SnTiSb (Fddd, No. 70), structure optimized with r2SCAN, axes chosen so that c > b > a
functional: PBEsol + Boltzmann transport with a constant mean free path
remark: not checked against measurements
orbital magnetoresistance with the field perpendicular to the current (three-axis average, field × mean free path = 100 T nm): 2.3 %
orbital magnetoresistance with the field perpendicular to the current (three-axis average, field × mean free path = 1000 T nm): 50 %
longitudinal orbital MR (three-axis average, field × mean free path = 100 T nm): 1.0 %
longitudinal orbital MR (three-axis average, field × mean free path = 1000 T nm): 19 %

Au2Lu5Te2 (Cmce, No. 64), r2SCAN-optimized geometry with lattice parameters b < c < a
functional: PBEsol + Boltzmann transport with a constant mean free path
remark: not checked against measurements; without dispersion, so weakly bound layers or chains may lie too far apart
orbital magnetoresistance with the field perpendicular to the current (three-axis average, field × mean free path = 100 T nm): 3.9 %
orbital magnetoresistance with the field perpendicular to the current (three-axis average, field × mean free path = 1000 T nm): 91 %
longitudinal orbital MR (three-axis average, field × mean free path = 100 T nm): 2.1 %
longitudinal orbital MR (three-axis average, field × mean free path = 1000 T nm): 33 %

LaPd2Ga (Pnma), r2SCAN structure, axes c < b < a
functional: HSE06 + Boltzmann transport with a constant mean free path
remark: not checked against measurements
orbital magnetoresistance with the field perpendicular to the current (three-axis average, field × mean free path = 100 T nm): 2.9 %
orbital magnetoresistance with the field perpendicular to the current (three-axis average, field × mean free path = 1000 T nm): 73 %
longitudinal orbital MR (three-axis average, field × mean free path = 100 T nm): 1.2 %
longitudinal orbital MR (three-axis average, field × mean free path = 1000 T nm): 24 %

ScHCl (R-3m, No. 166), after r2SCAN structural relaxation
functional: HSE06 + Boltzmann transport with a constant mean free path
remark: not checked against measurements; without dispersion, so weakly bound layers or chains may lie too far apart
orbital magnetoresistance with the field perpendicular to the current (three-axis average, field × mean free path = 100 T nm): 1.2 %
orbital magnetoresistance with the field perpendicular to the current (three-axis average, field × mean free path = 1000 T nm): 72 %
longitudinal orbital MR (three-axis average, field × mean free path = 100 T nm): 0.19 %
longitudinal orbital MR (three-axis average, field × mean free path = 1000 T nm): 1.4 %

Cd2Ba3Sb4 (C2/m, No. 12), r2SCAN-optimized geometry with lattice parameters b < c < a
functional: r2SCAN + Boltzmann transport with a constant mean free path
remark: not checked against measurements; without dispersion, so weakly bound layers or chains may lie too far apart; its Fermi surface is small, so slight doping could change this greatly
orbital magnetoresistance with the field perpendicular to the current (three-axis average, field × mean free path = 100 T nm): 7.0 %
orbital magnetoresistance with the field perpendicular to the current (three-axis average, field × mean free path = 1000 T nm): 170 %
longitudinal orbital MR (three-axis average, field × mean free path = 100 T nm): 4.3 %
longitudinal orbital MR (three-axis average, field × mean free path = 1000 T nm): 56 %

LiGa (Fd-3m), r2SCAN structure
functional: LAK + Boltzmann transport with a constant mean free path
remark: not checked against measurements
orbital magnetoresistance with the field perpendicular to the current (three-axis average, field × mean free path = 100 T nm): 5.5 %
orbital magnetoresistance with the field perpendicular to the current (three-axis average, field × mean free path = 1000 T nm): 170 %
longitudinal orbital MR (three-axis average, field × mean free path = 100 T nm): 3.2 %
longitudinal orbital MR (three-axis average, field × mean free path = 1000 T nm): 66 %

Zr4CuP (P4/mcc), r2SCAN structure
functional: LAK + Boltzmann transport with a constant mean free path
remark: not checked against measurements
orbital magnetoresistance with the field perpendicular to the current (three-axis average, field × mean free path = 100 T nm): 5.2 %
orbital magnetoresistance with the field perpendicular to the current (three-axis average, field × mean free path = 1000 T nm): 110 %
longitudinal orbital MR (three-axis average, field × mean free path = 100 T nm): 2.2 %
longitudinal orbital MR (three-axis average, field × mean free path = 1000 T nm): 28 %

PdBiTe (P2_13, No. 198), after r2SCAN structural relaxation
functional: HSE06 + Boltzmann transport with a constant mean free path
remark: not checked against measurements; without dispersion, so weakly bound layers or chains may lie too far apart
orbital magnetoresistance with the field perpendicular to the current (three-axis average, field × mean free path = 100 T nm): 1.8 %
orbital magnetoresistance with the field perpendicular to the current (three-axis average, field × mean free path = 1000 T nm): 66 %
longitudinal orbital MR (three-axis average, field × mean free path = 100 T nm): 1.1 %
longitudinal orbital MR (three-axis average, field × mean free path = 1000 T nm): 32 %